Within r²SCAN+rVV10, SnS-type Janus monolayer PbGeTe2 having Ge–Te atoms on the top face and Pb–Te atoms on the bottom face (uniform ferroelectric switching at fixed lattice constants, s = path length over every atom) (remark: not checked against measurements) is found to have an energy relative to the start at s = 0.13 Å of 19.5 meV per 4-atom cell, an energy relative to the start at s = 0.25 Å of 54.3 meV per 4-atom cell, an energy relative to the start at s = 0.38 Å of 82.5 meV per 4-atom cell, an energy relative to the start at s = 0.51 Å of 92.8 meV per 4-atom cell, an energy relative to the start at s = 0.61 Å of 87.6 meV per 4-atom cell and an energy relative to the start at s = 0.7 Å of 72.1 meV per 4-atom cell.